Calculated properties

r2SCAN meta-GGA gives Li4Ba6Sr6Ag2Sc6Hf3O24Te6 (space group F222) a bulk modulus of 89 GPa.
r²SCAN+rVV10 predicts that Li2MgGa4Se8 (space group P-4, no. 81) has a bulk modulus of 41 GPa.
r2SCAN meta-GGA predicts that YMgAlGeO6 (space group P2_1/c, no. 14) has a bulk modulus of 126 GPa.
r²SCAN+rVV10 gives SrLu2S4 (space group Pnma, no. 62) a bulk modulus of 72 GPa.
r2SCAN meta-GGA gives V5S8 (space group C2/m) a bulk modulus of 71 GPa.
r2SCAN meta-GGA gives Lu2AgGa (space group Fm-3m, no. 225) a bulk modulus of 82 GPa.
r2SCAN meta-GGA predicts that Sr2TaN3 (space group C2/c, no. 15) has a bulk modulus of 76 GPa.
r²SCAN+rVV10 predicts that ScThO3 (space group Pnma) has a bulk modulus of 178 GPa.
r2SCAN meta-GGA gives MgSi2B12 (space group C2/m, no. 12) a bulk modulus of 173 GPa.
r2SCAN meta-GGA predicts that Ba12V4O19 (space group C2/m, no. 12) has a bulk modulus of 74 GPa.
DFT (PBEsol) predicts that HfGe4O10 (space group C2/m, no. 12) has a bulk modulus of 161 GPa.
r2SCAN meta-GGA gives Hf4ZrN4 (space group I4/m, no. 87) a bulk modulus of 238 GPa.
r2SCAN meta-GGA predicts that Au7Hg (space group P-6m2, no. 187) has a bulk modulus of 141 GPa.
DFT (PBEsol) predicts that CaScSe2 (space group R-3m) has a bulk modulus of 70 GPa.
r2SCAN meta-GGA predicts that Hf3GeN (space group Cmcm, no. 63) has a bulk modulus of 181 GPa.
r2SCAN meta-GGA gives RbF·H2O (space group Pmma, no. 51) a bulk modulus of 25 GPa.
r2SCAN meta-GGA gives Cr2V4N7 (space group P-6m2, no. 187) a bulk modulus of 325 GPa.
r2SCAN meta-GGA predicts that La3Ga3V2O12 (space group Ia-3d, no. 230) has a bulk modulus of 160 GPa.
r2SCAN meta-GGA predicts that Y3PON4 (space group I4/mcm, no. 140) has a bulk modulus of 186 GPa.
r2SCAN meta-GGA predicts that Sr2PdAu (space group Amm2) has a bulk modulus of 43 GPa.
r²SCAN+rVV10 gives KSr2ThCu3Zn (space group P3m1) a bulk modulus of 22 GPa.
r2SCAN meta-GGA predicts that Cu11Au7Si2 (space group C2, no. 5) has a bulk modulus of 152 GPa.
r²SCAN+rVV10 gives CsNi3In4 (space group R-3m, no. 166) a bulk modulus of 34 GPa.
r2SCAN meta-GGA gives Ba2As7I (space group P2_13, no. 198) a bulk modulus of 25 GPa.
r²SCAN+rVV10 gives Ba4Bi3 (space group I-43d, no. 220) a bulk modulus of 28 GPa.
r²SCAN+rVV10 predicts that Na2Sn(OH)6 (space group R-3, no. 148) has a bulk modulus of 37 GPa.
r2SCAN meta-GGA predicts that Ba3IrO6 (space group P2_1/c, no. 14) has a bulk modulus of 102 GPa.
r2SCAN meta-GGA predicts that NdAlO3 perovskite (space group R-3c, no. 167) has a bulk modulus of 208 GPa.
r2SCAN meta-GGA predicts that BeV2O6 (space group C2) has a bulk modulus of 19 GPa.
r2SCAN meta-GGA predicts that Hf2C (space group P-3m1, no. 164) has a bulk modulus of 147 GPa.
r²SCAN+U predicts that ordered Cs0.25Rb0.75VF3 (space group P6_3/mmc, no. 194) has a bulk modulus of 62 GPa.
r2SCAN meta-GGA predicts that Sc12Co6Sn (space group Im-3, no. 204) has a bulk modulus of 78 GPa.